DFT results

lanthanum nickel aluminum germanide (La3NiAl3Ge2) [#189] by LDA -> volume per atom 21.0 Å3/atom
Hg2Be3Se3Te2 [#8] by r2SCAN -> volume per atom 23.7 Å3/atom
strontium magnesium phosphide (Sr3Mg2P4) [#12], +2% biaxial strain in the (100) plane by vdW-DF2 -> volume per atom 26.6 Å3/atom
Pb4GeSe2Te3 [I4mm] by r2SCAN -> volume per atom 31.9 Å3/atom
zinc manganese titanium oxide (ZnMn2TiO6) [#146], -1.5% biaxial strain in the (0001) plane by PBEsol -> volume per atom 9.7 Å3/atom
MnFe5Al6 intermetallic [#123] by PET-OMat-S (machine-learned potential) -> volume per atom 12.0 Å3/atom
zirconium niobium carbide (ZrNb5C4) [#156] by LDA -> volume per atom 13.4 Å3/atom
ordered MgMnS1.5Te0.5 [#8], spins parallel by r2SCAN -> volume per atom 24.9 Å3/atom
Sr3Ir7Cu2 intermetallic [#166], at 2.5 GPa by PBEsol -> volume per atom 17.2 Å3/atom
vanadium hafnium niobium oxide (VHf2NbO8) [#35] by r2SCAN -> volume per atom 11.8 Å3/atom
zirconium titanium nickel silicide (ZrTi2NiSi4) [#6], -2.4% biaxial strain in the (001) plane by PBEsol -> volume per atom 15.0 Å3/atom
ordered Zn0.5Hg0.5S0.5Se0.5 [#156] by MACE-MPA-0+D3(BJ) (machine-learned potential) -> volume per atom 24.3 Å3/atom